compound; method; remark; log10 of the rate constant in cm³ molecule⁻¹ s⁻¹ (100 °C, high-pressure limit); log10 of the rate constant in cm³ molecule⁻¹ s⁻¹ (200 °C, high-pressure limit); log10 of the rate constant in cm³ molecule⁻¹ s⁻¹ (300 °C, high-pressure limit); log10 of the rate constant in cm³ molecule⁻¹ s⁻¹ (400 °C, high-pressure limit)
ligand redistribution BCl3(g) + BH3(g) → BHCl2(g) + BH2Cl(g); transition-state theory with Eckart tunneling on ωB97M-V//ωB97X-D3(BJ); "not checked against measurements; overstated, as the saddle lies below the reactants"; -12.3; -12.4; -12.4; -12.4